Calculated properties

tetragonal P42/nmc Hf0.5Zr0.5O2, Hf16Zr16O64 SQS supercell, one configuration, matched to the polar phase's (101) plane at +1% biaxial strain, own lowest-energy orientation by r2SCAN+rVV10 -> average transverse effective charge Z*T of Hf 5.31 e, average transverse effective charge Z*T of Zr 5.39 e, average transverse effective charge Z*T of O -2.67 e
polar orthorhombic (Pca21) Hf0.5Zr0.5O2 with N on 3.12% of the anion sites and compensating vacancies on 1.56% of the O sites, (001) film at 0% biaxial strain, one quasi-random Hf16Zr16O61N2 cell by r2SCAN+rVV10 -> average transverse effective charge Z*T of Hf 5.21 e, average transverse effective charge Z*T of Zr 5.28 e, average transverse effective charge Z*T of O -2.65 e, average transverse effective charge Z*T of N -3.11 e
tetragonal P42/nmc HfO2, εxx = εyy = +3% referred to the polar phase's (101) plane, this phase's own lowest-energy orientation by r2SCAN+rVV10 (remark: the tetragonal cell is distorted, and is tetragonal only on average) -> average transverse effective charge Z*T of Hf 5.18 e, average transverse effective charge Z*T of O -2.59 e
monoclinic HfO2 (P21/c) with uncompensated O vacancies on 3.12% of O sites, in-plane lattice fixed to that of the (111)-oriented polar phase under -2% biaxial strain, own lowest-energy orientation, Hf32O62 supercell by r2SCAN+rVV10 (remark: the monoclinic phase is strongly distorted) -> average transverse effective charge Z*T of Hf 5.08 e, average transverse effective charge Z*T of O -2.62 e